1. gas-phase reaction between Ga(CH3)3 and atomic H yielding Ga(CH2)(CH3)2 and H2 by abstraction: r2SCAN-D4//ωB97X-D3(BJ) (remark: the same calculation in ωB97M-V missed its lab check on activation energies) enthalpic barrier at 298 K from infinitely separated reactants along the doublet reaction path 2.3 kJ/mol
2. the aqueous cleavage of the B-N bond of B(OH)2-NHB(NH2)2 (a cluster model of boron nitride) by HF with H3O⁺, 3 further explicit waters, etchant at 1 mol/L, its parts already together, associative path: PBE0-D3(BJ)/SMD//B3LYP-D4 (remark: this method missed its lab check; the change with temperature is unreliable) per-bond log10 TST rate (rate in s⁻¹) for 1 M preassociated etchant at T = 80 °C 6.1
3. In-Ga-Zn oxide (amorphous, 3:1:2 metal atomic ratio), O atom (bonded to 1 Ga and 3 Zn; 3.15 Å from the defect) at interstitial H (charge -1; as a hydroxyl; nearest metals Ga at 2.5 Å, In at 2.8 Å, Zn at 2.8 Å, Zn at 3.2 Å and Ga at 3.3 Å): r²SCAN (remark: such values missed their lab check; a learned potential made the glass; it may ionize in a larger cell; metals trap two of the electrons, and in HSE06 such forms are almost never as stable as charge +1) ¹⁷O C_Q -1.18 MHz, asymmetry parameter η of the electric field gradient tensor 0.89
4. Li and P co-doped wurtzite GaN (8.33% and 8.33% of cation sites, respectively), stress-free, one quasi-random Ga40Li4P4N48 cell: PBEsol (remark: not checked against measurements) ε⊥(0) relative to c at fixed strain 11.60, static dielectric tensor component ε33 at fixed strain 13.49
5. reaction HCOOH* → HCO* + OH* on Ru(0001) precovered with 1.9 (Cp) per nm², 1.59 nm² cell: harmonic transition-state theory on r2SCAN+rVV10//rev-vdW-DF2 (remark: the same calculation in rev-vdW-DF2 missed its lab check on clean surfaces' barriers; any barrier to entering the layer is left out; may be too fast, as any rise to the separated fragments isn't counted; a reactant or product has no intact minimum) log10 of the probability of reaction per impinging gas molecule at 300 °C, provided the layer does not block it 0.0
6. fluorinated monoclinic HfO2(-111), with 18.3 F per nm², surface F atom (bonded to 2 Hf; 0.3 Å below the adsorbate-free surface's top heavy atom; one of 2 alike) beside intact adsorbed acetylacetone (enol), coverage 0.76 per nm²: r2SCAN ΔSCF on r2SCAN+rVV10 geometries (remark: its lab check passed, but had no case like this; the surface is metastable, as it has a lower form; a bond of the surface opens) F 1s BE (vs. E_vac of the adsorbate-free surface, one-point calibration to experiment) 692.09 eV
7. reaction SiF* + H* → HF* + Si* on Si-terminated MnP-type RhSi(011) (axes b < a < c): r2SCAN+rVV10//rev-vdW-DF2 (remark: not checked against measurements) reaction energy relative to isolated adsorbed species, without coadsorbate interactions 1.43 eV
8. lone In atom on a free-standing graphene membrane with a 21.8° tilt grain boundary consisting of pentagons and heptagons, where it lands, in a periodic sheet of 96 atoms: r2SCAN+rVV10 work function Φ from the vacuum level on the atom's side 3.82 eV
9. Ga-Zn-O in the amorphous phase (Ga:Zn at. ratio 2:1), Ga atom (neighbours O at 1.86, 1.87, 1.87 and 1.89 Å; H at 1.95 Å; nearest metal Ga at 2.72 Å; 1.95 Å from the defect) at an O vacancy holding two H (charge +1; as two H on metals; the missing O was bonded to 2 Ga and 2 Zn; nearest metals Ga at 2.2 Å, Zn at 2.4 Å, Ga at 2.4 Å, Zn at 2.6 Å and Ga at 3.6 Å): r²SCAN (remark: a learned potential made the glass; this form is never the stable one in HSE06) site-projected s spin magnetisation (PAW sphere) -0.008 electrons, p component of the local spin magnetization in the PAW sphere -0.005 electrons, d component of the site-projected spin magnetisation (PAW sphere) 0.014 electrons
10. dissociative ionization of gaseous Si(NCO)3 to Si(NCO)2⁺ + NCO + 2e⁻ by electron impact: PBE0-D3(BJ)//ωB97X-D3(BJ) (remark: not checked against measurements) 0 K thermochemical limit for the reaction 12.39 eV
11. pristine Cu(111), ordered monolayer of the phosphonic acid C11H26NO3P (R-PO(OH)2 → RPO3H* + ½ H2, R = 11-aminoundecyl): r2SCAN+rVV10 on rev-vdW-DF2 geometries (remark: this kind of calculation missed its lab check) molecular areal density of lowest energy per molecule (candidates 3.64, 4.55 and 5.21) 3.64 molecules/nm²
12. In-Ga-Zn oxide (amorphous, 4:2:3 metal atomic ratio), Zn atom (bonded to 4 O; to 5 O without the defect; 2.10 Å from the defect) at an O vacancy holding two H (charge +2; as one H on metal and a hydroxyl; the missing O was bonded to 3 In and 1 Zn; nearest metals In at 2.0 Å, Zn at 2.1 Å, In at 2.3 Å, In at 2.7 Å and Ga at 3.1 Å): r²SCAN (remark: not checked against measurements; a learned potential made the glass; without the cell's charged background, about 0.2 eV higher per unit of positive charge; with the core hole its sign may differ) initial-state Zn 1s core-level shift (CLS) from the mean Zn binding energy in the defect-free film 0.16 eV, change in the atom's initial-state Zn 1s binding energy on introducing the defect 0.69 eV
13. HfSiO4 (I41/amd, No. 141), silicon vacancy, charge +1, spin 3/2, about Cs symmetry, nucleus: O with 1 O at 1.31 Å and 2 Hf at 2.21 to 2.84 Å, 6.54 Å from the atom with the most spin: HSE06 (remark: this charge is never the stable one; a lower, rearranged state exists; the state is in doubt; the ground state is unsure; the sign means little, as η is near 1) nuclear quadrupole coupling constant of ¹⁷O -14.0 MHz, ηQ 0.98
14. amorphous Al2O3 with 7.2 OH per nm², reaction O-[C4H12NSi]* + WF6 → O-WF5* + [C4H12NSi]F at a full inhibitor layer of bis(dimethylamino)dimethylsilane (bound by SiMe2(NMe2)2 + H* → SiC4H12N* + C2H7N; 1.8 per nm²), less one molecule per cell,, 1.11 nm² cell: rev-vdW-DF2//r2SCAN+rVV10 (remark: not checked against measurements; one patch of a glass that a learned potential made; other bonds change too; the slab has a lower form) final-state energy with products adsorbed, relative to reactants at infinite separation -1.08 eV, ΔE, separated reactants → separated products -0.57 eV
15. B-doped layered hexagonal Al0.67Sc0.33N (8.33% of cation sites, layers held flat), clamped to the wurtzite phase's (0001) plane at +2% biaxial strain, one quasi-random Al28Sc16B4N48 cell: r2SCAN+rVV10 cell volume per cation 21.33 Å³, ratio of the c to the a lattice parameter 1.358, σ∥ (mean in-plane stress, tensile positive) -4.1 GPa
16. α-cristobalite SiO2(101) with 4.9 single silanols per nm², band of the bend of OH bonded to Hf and Si (the lower in wavenumber of 2 such; one mode per cell) at the reacting site before the step Hf-O-H* + ZrCl4 → Hf-O-ZrCl3* + HCl (earlier: HfCl4 binds at O-H and loses Cl as HCl, then H2O replaces the grafted group's Cl with OH, releasing HCl (three times)), 1.6 nm² cell: PBEsol (remark: such values missed their lab check in r2SCAN+rVV10; less sure, as it couples to atoms that were held) wave number (harmonic) 546 cm⁻¹
17. amorphous InGaZnO4, O atom (bonded to 3 In and 1 Zn; 3.48 Å from the defect) at interstitial H (charge +1; as a hydroxyl; nearest metals Ga at 2.3 Å, Zn at 2.5 Å, Zn at 2.5 Å, In at 2.6 Å and Zn at 2.7 Å): LAK on r2SCAN geometries (remark: such values missed their lab check; a learned potential made the glass) ¹⁷O C_Q 1.08 MHz
18. Ti (P63/mmc, No. 194), interstitial fluorine (F_i) diffusion, in the slowest direction, nearly isotropic: RPBE + harmonic transition-state theory on rescaled r2SCAN geometries and vibrations (remark: not checked against measurements) log10 diffusivity (m²/s, T = 100 °C) -22.6, log10 diffusivity (m²/s, T = 400 °C) -15.3, log10 diffusivity (m²/s, T = 800 °C) -11.9, activation energy for diffusion from the Arrhenius slope at 400 °C 1.22 eV, log₁₀ of the diffusivity prefactor in m²/s at 400 °C -6.2
19. aniline adsorbed on bare Ni(111), coverage 1.20 per nm², intact: vdW-DF2 (remark: the same calculation in r2SCAN+rVV10 missed its lab check) adsorption energy, negative when adsorption is favourable -0.87 eV
20. bare rutile SnO2(110), ligand transfer O* + SO2Cl2 → O-SO2Cl* + Cl*, which hands Cl to a top Sn atom (originally bonded to 5 O), 1.29 nm² cell: RPBE//r2SCAN+rVV10 (remark: not checked against measurements; sensitive to the slab's thickness) adsorption energy E_ads prior to reaction, with negative values for exothermic adsorption 0.10 eV, reaction energy from the separated reactants to the product -0.93 eV, minimum ΔE_rxn over the sites sampled (separated reactants → product) -1.23 eV
21. β-Si3N4 (P63/m), Se on N's site, on the 2c site with 3 Si neighbours at a mean 1.73 Å: HSE06 distance between Se and its nearest neighbor Si in the +2 charge state 2.25 Å, off-centre displacement of the Se atom at charge +2 0.01 Å, distance between Se and its nearest neighbor Si in the +1 charge state 2.18 Å, off-centre displacement of the Se atom at charge +1 0.02 Å, distance between Se and its nearest neighbor Si in the -1 charge state 2.14 Å, off-centre displacement of the Se atom at charge -1 0.31 Å
22. Cl atom loss from gaseous SnCl2(OH)2 to form SnCl(OH)2: PBE0-D3(BJ)//ωB97X-D3(BJ) (remark: not checked against measurements) bond cleavage energy at 0 K 3.59 eV
23. MoCl5 adsorbed on the Mo(110) surface precovered with 10.7 × 10^14 H atoms/cm², 1.12 nm² cell: r2SCAN+rVV10//rev-vdW-DF2 (remark: the same calculation in rev-vdW-DF2 missed its lab check on clean surfaces; the layer rearranges into a higher form than its reference, and a lower one may exist; an adsorbed state may be short-lived; it may split as it lands; a ligand has nearly left the adsorbed molecule) surface binding energy of the adsorbate, Eb (negative if bound) -5.20 eV, change in adsorption energy relative to the clean surface (positive = weaker binding) 1.75 eV
24. reaction HF + Ge(OH)3(OGeF(OH)2) → GeF2(OH)2 + Ge(OH)4 in aqueous solution, undissociated molecules at 1 mol/L in pure water, no explicit solvent: ωB97M-V/C-PCM//B3LYP-D4 (remark: checked against only a few measurements) ΔrG(25 °C) -14.5 kJ/mol